First-principles data

r²SCAN run on O_i defect in amorphous In-Ga-Zn oxide, cation ratio In:Ga:Zn = 1:1:2, relative to (1/2)O2 with E_F at the CB minimum, site whose relaxed q = 0 state is a peroxy group, bonds in Å: first O to Ga 1.93 and Zn 2.04, second O to Ga 1.89 and Zn 1.97 (remark: a learned potential made the glass; not checked against measurements, and a related check on crystals missed; a single hole may be bound too weakly; one site in one model) finished: formation energy in charge state -1 = -0.66 eV
PBE0-D3(BJ) on r²SCAN+rVV10 geometries run on amorphous phase of MgSiO3, reaction Mg-O + NH3 → Mg-NH2 + H-O of one molecule with one Mg-O bond, one reaction site selected for a low transition state, bond length 1.91 Å, 5 O on the attacked Mg, 1 Si and 2 Mg on the leaving O, angles to that bond at O of 88° and 170° (remark: a learned potential made the glass; the attacked bond doesn't fully break) finished: calculated transition-state band gap at Γ = 6.43 eV, calculated supercell band gap at Γ in the product state = 6.37 eV
RPBE//r²SCAN+rVV10 run on initially clean NbN(100) after adsorption of 10.3 H atoms per nm², removal of one surface atom as NH3(g), 0.78 nm² surface cell (remark: not checked against measurements; a rebuilt layer, which a real surface needn't reach; an upper bound) finished: energy required for removal at the least strongly held site found, any ligands being taken from the surface = 1.13 eV
r²SCAN+rVV10 run on initially bare hexagonal La2O3(0001), after replacing 7.5 O per nm² by 2 Cl each, 1.20 nm² cell (remark: a rebuilt layer, which a real surface needn't reach; from a provisional projection) finished: mean La–O back-bond ICOHP on the unmodified surface (bonds that stay intact, surface La later lifted and bonded to 4 added Cl) = -4.56 eV, mean ICOHP per surviving La–O back bond on the modified surface (lifted surface La bonded to 4 of the added Cl atoms) = -3.34 eV
PBEsol at r²SCAN's lattice run on cubic BAs in F-43m, H_i, charge -1, C3v symmetry, local vibrational mode: the 2nd highest of 4, a bend or wag of H across its bond to B, 2-fold degenerate finished: harmonic vibrational frequency (64-site supercell, single k-point) = 1157 1/cm
r²SCAN+rVV10 run on a single H adatom on Zr(0001) (remark: not checked against measurements; the slab's magnetism may be an artefact) finished: adsorption energy referenced to the isolated gas-phase atom (negative if bound) = -3.549 eV
rev-vdW-DF2 run on anatase-type TiO2 with a clean exposed (101) plane, ordered monolayer of the carboxylic acid C12H24O3 (R-COOH → RCOO* + H*, R = 11-hydroxyundecyl, H* on a surface anion), packing density 5.17 molecules/nm², 2 per supercell finished: number of gauche torsions along the tails, N_g = 0 per cell, mean number of surface anchoring bonds = 1 per molecule, average O–Ti bond length (molecule–surface) = 1.92 Å
HSE06 ΔSCF on r²SCAN+rVV10 geometries run on surface-hydroxylated m-ZrO2(-111) (4.5 OH_br/nm²), P atom (bonded to 3 H, and to Zr of the surface) of intact adsorbed PH3, areal coverage of 0.75 per square nanometer (remark: its lab check passed, but had no case like this) finished: BE(P 2p3/2) relative to E_vac of the surface prior to adsorption (single-line experimental calibration) = 136.24 eV
HISS run on O vacancy with added H and OH near the interface of HfO2/SiO2 on Si(001), d = 0.1 Å from interface 1 (upper Si(001)/a-SiO2 interface) into amorphous SiO2 (remark: one site in one model; shallow levels aren't counted; a lower structure may be missing) finished: charge state of lowest formation energy over the whole Si band gap = 0.00 e
r²SCAN ΔSCF run on GaAs, As_Ga-Be_Ga pair, charge -1, atom: As with 4 As at 2.57 to 2.64 Å, part of the defect (remark: such values missed their lab check; one k-point can split like atoms by about 0.3 eV) finished: As 3d core-level shift relative to the perfect crystal = 0.49 eV, initial-state component of the arsenic 3d XPS chemical shift, referenced to the defect-free host = 0.64 eV, final-state relaxation contribution to the As 3d BE shift from the perfect-lattice value = -0.15 eV
HSE06 run on oxygen vacancy with incorporated hydrogen near the interface between amorphous HfO2 and the amorphous Al2O3 beneath it, 1.9 Å into the a-Al2O3 from interface 1 (remark: one site in one model; the passivant doesn't stay bonded at the defect) finished: total spin magnetic moment (q = +3) = 0.00 μ_B, nearest-neighbour distance of the H atom (H–O), q = +3 = 0.964 Å, IAO charge of the H atom, charge state +3 = 0.42 e
r²SCAN run on rhombohedral perovskite AlLaO3, N_O-Va_O pair, in the q = +1 charge state finished: Q_O (Bader, single atom at r = 3.0 Å from the defect centre) = -1.55 e, Q_Al (Bader, single atom at r = 3.1 Å from the defect centre) = 2.48 e, Q_O (Bader, single atom at r = 3.2 Å from the defect centre) = -1.57 e, Q_O (Bader, single atom at r = 3.3 Å from the defect centre) = -1.57 e, Q_O (Bader, single atom at r = 3.5 Å from the defect centre) = -1.57 e, Q_La (Bader, single atom at r = 3.5 Å from the defect centre) = 2.12 e
GGA-PBEsol run on Co in Fm-3m, in tension along [100], other stresses relaxed (remark: past the first instability in PBEsol) finished: bond length d of the most stretched Co–Co pair at a tensile strain of 30% = 2.784 Å, bond length d of the most stretched Co–Co pair at a tensile strain of 32.5% = 2.816 Å, bond length d of the most stretched Co–Co pair at a tensile strain of 35% = 2.849 Å, bond length d of the most stretched Co–Co pair at a tensile strain of 37.5% = 2.883 Å, bond length d of the most stretched Co–Co pair at a tensile strain of 40% = 2.917 Å, bond length d of the most stretched Co–Co pair at a tensile strain of 42.5% = 2.951 Å
B3LYP-D4/C-PCM run on TS2 of Si–Ge bond oxidation by H2O2(aq), Si(GeH3)(OH)2–GeH3 model cluster of SiGe, 4 further explicit waters, etchant at 1 mol/L, multistep oxidation; at this point: Ge-O forms, Si-Ge breaks, O-O breaks and 2 H transfers finished: length of the Si–Ge bond to the leaving group = 2.554 Å, imaginary-mode frequency ν_i (magnitude) = 381 1/cm
r²SCAN+rVV10//rev-vdW-DF2 run on the reaction Ir(C2H4)2(acac)* + H* → Ir(C2H4)2* + Hacac* on Ir(100), Hacac: acetylacetone (enol), acac: acetylacetonate (remark: the same calculation in rev-vdW-DF2 missed its lab check; the saddle is only one stage's, and another may be higher; DFT didn't follow the whole path; an earlier saddle may be higher) finished: reaction barrier referenced to the separately adsorbed reactants = 1.03 eV
HSE06 on r²SCAN geometries run on InGaZnO4 (space group R3m) doped with 1.4×10²¹ cm⁻³ V on 11.1% of the Zn sites, crystal with separate Ga and Zn layers, neutral dopants in a periodic supercell, undoped r2SCAN lattice parameters, without SOC (remark: not checked against measurements) finished: calculated E_C − E_V of the undoped host = 2.995 eV
r²SCAN run on HfO2, tetragonal, S.G. P42/nmc, cation sites 6.25% Ba and 12.5% Ta, cell and ions relaxed to zero stress, single Hf26Ta4Ba2O64 SQS cell (remark: the same calculation in r2SCAN+rVV10 missed its lab check; the tetragonal cell is distorted, and is tetragonal only on average) finished: energy difference from the polar Pca2_1 phase, E − E(Pca2_1) = 15.9 meV per formula unit
LAK on r²SCAN geometries run on amorphous indium gallium zinc oxide with an atomic ratio of In:Ga:Zn = 1:2:1, O atom (bonded to 1 In, 1 Ga and 2 Zn; 3.35 Å from the defect) at interstitial H (charge +1; as a hydroxyl; nearest metals Ga at 2.5 Å, In at 2.7 Å, In at 3.0 Å, Zn at 3.0 Å and Ga at 3.1 Å) (remark: such values missed their lab check; a learned potential made the glass) finished: oxygen-17 quadrupolar coupling C_Q = -0.78 MHz
LAK on r²SCAN geometries run on gallium zinc oxide (amorphous, 5 Ga per 1 Zn), Ga atom (bonded to 4 O; 3.89 Å from the defect) at an O vacancy holding one H (charge +1; as H on metal; the missing O was bonded to 3 Ga; nearest metals Ga at 1.7 Å, Ga at 2.7 Å, Ga at 2.8 Å, Ga at 3.1 Å and Ga at 3.4 Å) (remark: such values missed their lab check; a learned potential made the glass) finished: ⁷¹Ga quadrupole coupling constant (C_Q) = -17.6 MHz
r²SCAN run on diffusion of the O self-interstitial along the (011) twin boundary in monoclinic HfO2, charge -2 (remark: this method missed its lab check; no finite-size charge correction; the two grains differ in potential) finished: energy barrier to migration along [100] = 1.09 eV, in-plane hopping barrier perpendicular to [100] = 1.09 eV, lowest-direction migration energy relative to bulk = 0.86 eV
HSE06 run on interstitial O near the interface of SiO2 on the polar faces of Al0.25Ga0.75N, 2.4 Å into the Al0.25Ga0.75N from interface 2, the N face, (000-1), of Al0.25Ga0.75N against SiO2, bonded to 2 Al + 2 Ga at charge +2, bonded to 2 Al + 1 Ga at charge -2 (remark: one site in one model; the defect moves or rebonds away from this site; this method missed its lab check) finished: A_iso(14N) of the atom with the highest spin population, q = +2 = 18.4 MHz
r²SCAN run on InP, Cd_In-Si_In pair, lowest-energy configuration for each charge state finished: algebraically smallest eigenvalue of P_ij, the elastic dipole tensor, in the 0 charge state (positive if the crystal expands) = -7.9 eV, middle principal value of the elastic dipole tensor P_ij at q = 0 (positive = expands the crystal) = -7.6 eV, largest principal value of the elastic dipole tensor in charge state 0 (positive for lattice expansion) = -7.2 eV
HSE06//r²SCAN+rVV10 run on H-saturated 4H-SiC(000-1) (one H on each topmost C) after 6.1 H/nm² of adsorption, removal of one surface atom as SiH3(g), 0.98 nm² surface cell (remark: not checked against measurements; a rebuilt layer, which a real surface needn't reach; an upper bound; on the hexagonally stacked one of this polytype's two terraces) finished: energy required for removal at the least strongly held site found, any ligands being taken from the surface = 3.34 eV
r²SCAN run on amorphous indium gallium zinc oxide with an atomic ratio of In:Ga:Zn = 1:4:1, O atom (bonded to 1 In and 2 Ga; 3.31 Å from the defect) at an O vacancy holding one H (charge +1; as H on metal; the missing O was bonded to 1 In, 1 Ga and 2 Zn; nearest metals Zn at 1.9 Å, Zn at 1.9 Å, In at 2.2 Å, Ga at 2.5 Å and Ga at 3.6 Å) (remark: not checked against measurements; a learned potential made the glass; without the cell's charged background, about 0.2 eV higher per unit of positive charge; with the core hole its sign may differ) finished: initial-state O 1s core-level shift (CLS) from the mean O binding energy in the defect-free film = 0.40 eV, initial-state ΔBE(O 1s) vs. the same atom without the defect = 0.28 eV
LDA run on zinc blende GaN co-doped with 8.33% Be and 8.33% Sn on the cation sites, cell and ions relaxed to zero stress, single Ga40Be4Sn4N48 SQS cell (remark: not checked against measurements) finished: energy difference from the wurtzite phase, E − E_wurtzite = -7.1 meV per formula unit
r²SCAN run on Nb at the Σ5 (210)[001] symmetric tilt grain boundary in fcc Cu, substituting for Cu 1.7 Å from the boundary plane, one solute atom per 0.86 nm² (remark: this method missed its lab check) finished: E_seg vs. substitutional solute in bulk Cu (E_seg < 0: segregation favored) = -0.67 eV
r²SCAN run on amorphous In-Ga-Zn oxide (In:Ga:Zn = 4:2:3), In atom (bonded to 5 O; 3.38 Å from the defect) at an O vacancy (charge +2; the missing O was bonded to 4 In; nearest metals In at 2.3 Å, In at 2.5 Å, In at 2.6 Å, Zn at 3.2 Å and In at 3.4 Å) (remark: such values missed their lab check, which had only other elements; a learned potential made the glass; the sign means little, as η is near 1) finished: C_Q (e²qQ/h) of ¹¹⁵In = -355 MHz, quadrupole asymmetry parameter η = 0.96
r²SCAN run on gallium zinc oxide (amorphous, 1 Ga per 1 Zn), Ga atom (bonded to 4 O; to 5 O without the defect; 2.40 Å from the defect) at an O vacancy (charge 0; the missing O was bonded to 3 Ga; nearest metals Ga at 1.6 Å, Ga at 1.7 Å, Ga at 2.4 Å, Zn at 3.0 Å and Zn at 3.4 Å) (remark: such values missed their lab check; a learned potential made the glass) finished: ⁷¹Ga quadrupole coupling constant (C_Q) = 38.8 MHz, quadrupole asymmetry parameter η = 0.42
ωB97M-V/C-PCM//B3LYP-D4 with no outer waters and a literature proton hydration energy run on half-reaction [MoO2Cl2(OH)(H2O)]⁻(aq) + e⁻ ⇌ [MoOCl2(OH)3]²⁻(aq) (remark: the same calculation in ωB97M-V/SMD missed its lab check) finished: standard electrode potential vs SHE = -0.21 V
LAK on r²SCAN geometries run on amorphous In-Zn oxide (In:Zn = 5:1), O atom (bonded to 2 In and 1 Zn; 3.99 Å from the defect) at an O vacancy (charge 0; the missing O was bonded to 3 In; nearest metals In at 1.6 Å, In at 1.7 Å, In at 2.0 Å and In at 3.8 Å) (remark: such values missed their lab check; a learned potential made the glass) finished: oxygen-17 quadrupolar coupling C_Q = 4.37 MHz
HISS run on near-interface Ga dangling bond (3 × N back bonds) with OH added, Si3N4 on polar Al0.25Ga0.75N faces, Al0.25Ga0.75N side of interface 1 with Si3N4 (Al0.25Ga0.75N(0001), metal polarity), distance 0.6 Å (remark: one site in one model; the defect moves or rebonds away from this site; the site was built around H, so may be tight; a lower structure may be missing; the passivant also bonds to other atoms; its depth differs with its charge; not checked against measurements) finished: binding energy (bound if positive) w.r.t. the free OH radical, n-type limit with E_F at the CBM of Al0.25Ga0.75N = 3.84 eV
RPBE//r²SCAN+rVV10 run on clean (110) surface of RuO2, reaction NH3 → NH2* + H* (dissociative adsorption), 1.18 nm² surface cell (remark: r2SCAN+rVV10 missed its lab check on barriers; its electronic state is in doubt; r2SCAN+rVV10's magnetism here may be an artefact) finished: barrier height referenced to the adsorbed state = 0.64 eV, E_TS − E(separated reactants) = -0.53 eV, barrier for the reverse reaction = 0.05 eV